According to rev-vdW-DF2, the reaction cyclo[C(CH2CH3)CH2CHCHCHCH]* → PhEt* + H* on Ru(10-15) (PhEt: ethylbenzene) (remark: not checked against measurements) has a ΔE_rxn (species adsorbed separately) of -0.52 eV. At the optB88-vdW//rev-vdW-DF2 level, CHOH* dissociation to HCO* + H* at the (211) surface of iridium (remark: not checked against measurements) shows a ΔE_rxn (species adsorbed separately) of -0.58 eV. At the r²SCAN+rVV10//rev-vdW-DF2 level, the ALD surface step NH₃* + Cl* → NH₂* + HCl* on Mo(110) with 5.3 nm⁻² of preadsorbed Cl (1.12 nm² cell) (remark: not checked against measurements; the layer rearranges into a higher form than its reference, and a lower one may exist; an adsorbed state may be short-lived) shows a ΔE_rxn (species adsorbed separately) of 1.44 eV. According to HSE06-D3(BJ)//r²SCAN+rVV10, the reaction O-Hf(NEt2)3* → O-HfH(NEt2)2* + EtN=CHMe (β-hydride elimination; following O-H* + Hf(NEt2)4 → O-Hf(NEt2)3* + HNEt2; the grafted Hf is bonded to one O and one OH of the surface) on hydroxylated (101) surface of α-cristobalite SiO₂, 4.9 OH nm⁻², all single silanols (1.63 nm² cell) (remark: not checked against measurements) has a best-site reaction energy, products separated of 2.13 eV. At the optB88-vdW//rev-vdW-DF2 level, the formation of 2 OH* from H₂O* and O* on the Si-terminated (110) facet of Mo₃Si (remark: not checked against measurements) shows a ΔE_rxn (species adsorbed separately) of -0.35 eV. At the rev-vdW-DF2 level, C₂H₅(ads) → C₂H₄(ads) + H(ads) on Al-terminated RuAl(100) (remark: not checked against measurements) shows a ΔE_rxn (species adsorbed separately) of 0.47 eV. According to optB88-vdW//rev-vdW-DF2, the reaction H2O* + Cl* → HCl* + OH* on Rh(111) precovered with 6.0 Cl per nm² (1.01 nm² cell) (remark: not checked against measurements) has a ΔE_rxn (species adsorbed separately) of 1.23 eV. According to rev-vdW-DF2, the reaction Ti(N(CH3)2)2(NH)Cl* → Ti(N(CH3)2)2Cl* + NH* on N/Ti-terminated TiN(100) (remark: this method puts whole depositions too far uphill) has a ΔE_rxn (species adsorbed separately) of 2.15 eV. At the ωB97M-V//r²SCAN+rVV10 level, the reaction NH2* + nPrCOOH → C4H7O2* + NH3 (nPrCOOH = butanoic acid) on amorphous Si₃N₄ with 4.3 NH₂ and 4.3 NH per 100 Å² of surface (1.16 nm² cell) (remark: not checked against measurements; its edge-sharing tetrahedra may be unusually reactive; one patch of a glass that a learned potential made; the slab has a lower form) shows a ΔE_rxn (separated reactants → adsorbed products) of -1.06 eV, a reaction energy to the fully separated products, referenced to the separated reactants of -0.83 eV and an energy cost of desorbing the volatile by-product of 0.24 eV.